Computed values

PBEsol ΔSCF on r²SCAN geometries gives a Mo atom (bonded to 1 O at 2.19 Å, 9 Mo at 2.61 to 3.12 Å and 1 Y at 3.46 Å; bonded to the added Y; in the electrode's outer plane) at Y on Al's site (2.4 Å into the amorphous Al2O3 from the electrode's outer plane) in a stack of a-Al$_2$O$_3$ between two Mo(110) contacts (6.2 extra O/nm²) (remark: atoms' shifts narrowly missed their lab check; one small model of the interface; the stack has a lower, rebuilt form) a core-level Mo 3d binding-energy shift (relative to the same atom without the defect) of -0.12 eV, an initial-state part of the Mo 3d shift (relative to the same atom without the defect) of -0.10 eV and a final-state (screening) part of the Mo 3d shift (relative to the same atom without the defect) of -0.02 eV.